Computed values

Q: What does r²SCAN give for an O atom (bonded to 2 In, 1 Ga and 1 Zn; 3.63 Å from the defect) at an O vacancy (charge 0; the missing O was bonded to 1 In and 2 Ga; nearest metals Ga at 1.7 Å, In at 1.9 Å, Ga at 2.4 Å, In at 3.3 Å and Ga at 3.4 Å) in amorphous InGaZnO4 (cooled at 3 K/ps) (remark: such values missed their lab check; a learned potential made the glass)?
A: The C_Q (e²qQ/h) of ¹⁷O is -3.07 MHz and the EFG tensor asymmetry is 0.47.

Q: What does r2SCAN+rVV10 give for the etch step *AlCl + *O + HF(g) + HF(g) → *AlCl-F + *O-H + HF(g) (HF splitting its H-F bond over AlCl and O, with a second HF as the proton's relay) on chlorinated (0001) surface of α-Al2O3 bearing 5.1 terminal chlorine atoms and 5.1 bridging OH groups per square nanometer (1.37 nm² cell) (remark: the saddle covers only a later part of the step; charges from the smooth valence density)?
A: The Bader effective charge of the reacting O atom at the reaction's saddle point is -1.55 e and the Bader effective charge of the reacting Al atom at the reaction's saddle point is 2.48 e.

Task: estimate the HSE06 on r2SCAN geometries result for a Zn atom (neighbours O at 1.82 and 1.97 Å; nearest metal Ga at 2.58 Å; 1.52 Å from the defect) with the most spin in its sphere at an O vacancy (charge +1; the missing O was bonded to 1 Ga and 2 Zn; nearest metals Zn at 1.5 Å, Ga at 2.0 Å, Zn at 2.8 Å, Ga at 3.0 Å and Zn at 3.1 Å) in non-crystalline Ga-Zn oxide of metal composition Ga:Zn = 2:1 (remark: not checked against measurements; a learned potential made the glass; the isotropic part lacks core polarization; this form is never the stable one in HSE06).
Answer: ⁶⁷Zn isotropic hf coupling 399 MHz, ⁶⁷Zn HFC tensor principal value of least magnitude 384 MHz, principal value of A(⁶⁷Zn) with the second-largest magnitude 391 MHz and largest-magnitude principal component of the zinc-67 hyperfine interaction 423 MHz

Q: What does r2SCAN+rVV10 give for Hf(NEtMe)4 adsorbed on bare Mo(110) (coverage 0.65 per nm², intact)?
A: The length of the shortest adsorbate-to-surface N-Mo bond is 2.31 Å, the largest-magnitude change in Hf-N bond length on adsorption (signed) is 0.145 Å, the largest-magnitude change in C-N bond length on adsorption (signed) is 0.025 Å and the largest-magnitude change in C-H bond length on adsorption (signed) is 0.024 Å.